When an O atom (bonded to 1 Al at 1.80 Å and 2 W at 2.04 to 2.05 Å; 1.7 Å into the amorphous Al2O3 from the electrode's outer plane) in a stack of W(110)/a-Al2O3/W(110) stack with 6.2 extra O atoms per nm² is calculated with LAK ΔSCF on r²SCAN geometries (remark: atoms' shifts narrowly missed their lab check; one small model of the interface; the stack has a lower, rebuilt form; the shift's zero is unsure by a few tenths of an eV), the core-level O 1s binding-energy shift (relative to the mean line 3 to 5.5 Å from the metal in the amorphous Al2O3) is -1.45 eV.
We ran HSE06 ΔSCF on r²SCAN+rVV10 geometries on an O atom (in OH; bonded to H, and to C of the surface; accepting an H bond from O, donating an H bond to O) of reacted H2O2 (split into CH4O (with CH3 from the slab, with no bond to the surface) and OH (on Si)) on (101)-oriented α-cristobalite SiO2 with surface concentrations of 2.4 × 10¹⁴ OSi(CH3)3/cm² and 2.4 × 10¹⁴ OH/cm² (θ = 0.61 nm⁻²) (remark: not checked against measurements; one of several forms of this termination; other products may be lower) and found that its core-level O 1s binding-energy shift (relative to O bonded to H and O in gaseous H2O2) is -3.32 eV.
When an oxygen vacancy defect in IGZO (P2/m, no. 10) (Ga and Zn ordered in rows, charge 0, on the O site with 2 Ga at 1.88 to 2.15 Å and 2 Zn at 1.97 Å, atom: O with 2 Ga at 1.86 to 1.92 Å and 2 Zn at 2.01 to 2.28 Å, 2.6 Å from the defect) is calculated with r²SCAN ΔSCF (remark: such values missed their lab check), the core-level O 1s binding-energy shift (relative to the same site in the perfect crystal) is 0.24 eV, the core-level O 1s binding-energy shift (relative to the mean over O's sites in the perfect crystal) is 0.51 eV, the initial-state part of the O 1s shift (relative to the same site in the perfect crystal) is 0.38 eV and the final-state (screening) part of the O 1s shift (relative to the same site in the perfect crystal) is -0.14 eV.
When an O atom (bonded to 1 Si at 1.59 Å and 1 Al at 1.74 Å with an angle of 117°; 5.3 Å into the amorphous Al2SiO5 from the interface at the N face (000-1) of GaN) in a stack of Al2SiO5 on (0001)-oriented GaN is calculated with r²SCAN ΔSCF on HSE06 geometries (remark: atoms' shifts narrowly missed their lab check; one small model of the interface), the core-level O 1s binding-energy shift (relative to the mean line inside the amorphous Al2SiO5) is -0.94 eV.
We ran HSE06 ΔSCF on an O atom (bonded to 2 Ga at 1.79 to 2.01 Å and 1 In at 2.14 Å; 3.7 Å from the defect's centre; 2.4 Å into the amorphous InGa3Zn2O8 from the interface) at an O vacancy (charge 0; 4.1 Å into the amorphous InGa3Zn2O8 from the interface) in a stack of amorphous InGa3Zn2O8 capped with amorphous HfO2 (remark: atoms' shifts narrowly missed their lab check; one small model of the interface; includes a wider rearrangement of the stack) and found that its core-level O 1s binding-energy shift (relative to the mean line inside the amorphous InGa3Zn2O8 without the defect) is -0.92 eV.
We ran r²SCAN ΔSCF on r²SCAN+rVV10 geometries on an O atom (bonded to C) of intact adsorbed CO on bare RuAl(110) surface (θ = 1.00 nm⁻²) (remark: not checked against measurements) and found that its core-level O 1s binding-energy shift (relative to O bonded to C in gaseous CO, after adding the adsorbate-free surface's work function) is -6.17 eV, its initial-state part of the O 1s shift (relative to O bonded to C in gaseous CO, after adding the adsorbate-free surface's work function) is -1.37 eV and its final-state (screening) part of the O 1s shift (relative to O bonded to C in gaseous CO, after adding the adsorbate-free surface's work function) is -4.80 eV.
We ran HSE06 ΔSCF on r²SCAN geometries on a silicon vacancy defect in sinoite (disilicon dinitride oxide) (charge 0, atom: O with 1 Si at 1.56 Å, 2.5 Å from the defect) (remark: such values missed their lab check) and found that its core-level O 1s binding-energy shift (relative to the perfect crystal) is -3.82 eV.
When the O atom (of those within 4 Å) whose 1s level changes most at an O vacancy holding one H (charge +1) in non-crystalline In–Ga–Zn oxide with [In]:[Ga]:[Zn] = 4:1:1 is calculated with LAK ΔSCF on r²SCAN geometries (remark: not checked against measurements; a learned potential made the glass; without the cell's charged background, about 0.2 eV higher per unit of positive charge; some sites include a lasting rearrangement of the glass), the core-level O 1s binding-energy shift (relative to its element's mean in the defect-free film, mean over 12 sites) is 0.35 eV, the core-level O 1s binding-energy shift (relative to its element's mean in the defect-free film, lowest of 12 sites) is -0.11 eV and the core-level O 1s binding-energy shift (relative to its element's mean in the defect-free film, highest of 12 sites) is 0.90 eV.
We ran HSE06 ΔSCF on r²SCAN geometries on substitutional aluminum on the scandium site in cubic scandia (charge 0, on the Sc site with 6 O at 2.12 Å, atom: O with 1 Al at 1.97 Å and 3 Sc at 2.10 to 2.16 Å, 2.0 Å from the defect) (remark: such values missed their lab check) and found that its core-level O 1s binding-energy shift (relative to the perfect crystal) is -0.03 eV.
When an O atom (neighbours Ga at 1.88 Å (which has 5 O), Ga at 2.04 Å (5 O), In at 2.15 Å (6 O); 2.49 Å from the defect) at an O vacancy (charge 0; the missing O was bonded to 1 In and 2 Ga; nearest metals Ga at 2.0 Å, In at 2.1 Å, Ga at 2.3 Å, In at 2.4 Å and In at 3.2 Å) in amorphous ternary oxide containing indium and gallium in a mole ratio of 2 to 1 is calculated with r²SCAN ΔSCF (remark: not checked against measurements; a learned potential made the glass), the core-level O 1s binding-energy shift (relative to its element's mean in the defect-free film) is 0.18 eV.
When an O atom (bonded to Ru, and to Si of the surface; one of 2 alike) of intact adsorbed RuO4 on Si(100)-(2×1), with one Cl on each dimer atom (coverage 0.85 per nm²) is calculated with r²SCAN ΔSCF on r²SCAN+rVV10 geometries (remark: not checked against measurements; at best metastable, as a reacted form is lower; a bond of the surface opens; less sure, as electrons probably drifted into a level that the hole pulls down), the core-level O 1s binding-energy shift (relative to O bonded to Ru in gaseous RuO4) is -2.93 eV and the final-state (screening) part of the O 1s shift (relative to O bonded to Ru in gaseous RuO4) is -1.77 eV.
When O on N's site in BN (F-43m) (charge -1, atom: O with 3 B at 1.53 to 1.54 Å, part of the defect) is calculated with r²SCAN ΔSCF (remark: such values missed their lab check), the core-level O 1s binding-energy shift (relative to O on N's site at charge +1) is -2.09 eV, the initial-state part of the O 1s shift (relative to O on N's site at charge +1) is -2.51 eV and the final-state (screening) part of the O 1s shift (relative to O on N's site at charge +1) is 0.42 eV.